Simulation summary

r²SCAN gives a Zn atom (bonded to 4 O; 3.86 Å from the defect) at an O vacancy holding one H (charge -1; as H on metal; the missing O was bonded to 3 In and 1 Ga; nearest metals Ga at 1.6 Å, In at 2.2 Å, In at 2.4 Å, In at 2.5 Å and Ga at 3.4 Å) in amorphous In-Ga-Zn-O (In:Ga:Zn = 2:1:2) (remark: such values missed their lab check; a learned potential made the glass; the structure isn't a minimum in HSE06; it may ionize in a larger cell; metals trap two of the electrons, and in HSE06 such forms are almost never as stable as charge +1) a quadrupole coupling C_Q of ⁶⁷Zn of -31.7 MHz and a field-gradient asymmetry η of 0.61. HSE06 on r2SCAN geometries predicts that a Zn atom (bonded to 4 O; 3.52 Å from the defect) at an O vacancy holding one H (charge -1; as H on metal; the missing O was bonded to 3 In and 1 Zn; nearest metals Zn at 1.7 Å, In at 2.0 Å, In at 2.3 Å, In at 2.3 Å and Zn at 3.0 Å) in amorphous InGaZnO4 (remark: such values missed their lab check; a learned potential made the glass; it may ionize in a larger cell; metals trap two of the electrons, and in HSE06 such forms are almost never as stable as charge +1) has a quadrupole coupling C_Q of ⁶⁷Zn of 48.4 MHz. HSE06 on r2SCAN geometries gives a Zn atom (bonded to 4 O; 2.92 Å from the defect) at an O vacancy holding one H (charge -1; as H on metal; the missing O was bonded to 3 In and 1 Zn; nearest metals In at 1.9 Å, In at 2.2 Å, In at 2.2 Å, In at 2.4 Å and Zn at 2.9 Å) in amorphous In-Ga-Zn-O (In:Ga:Zn = 4:2:3) (remark: such values missed their lab check; a learned potential made the glass; it may ionize in a larger cell; metals trap two of the electrons, and in HSE06 such forms are almost never as stable as charge +1) a quadrupole coupling C_Q of ⁶⁷Zn of 18.0 MHz. r²SCAN gives a Zn atom (bonded to 4 O; 3.68 Å from the defect) at an O vacancy holding one H (charge +1; as H on metal; the missing O was bonded to 1 In and 3 Zn; nearest metals Zn at 1.7 Å, In at 2.1 Å, Zn at 2.2 Å, Zn at 2.5 Å and Zn at 3.1 Å) in amorphous In-Zn mixed oxide with a molar In-to-Zn ratio of 1:3 (remark: such values missed their lab check; a learned potential made the glass) a quadrupole coupling C_Q of ⁶⁷Zn of -14.1 MHz and a field-gradient asymmetry η of 0.61.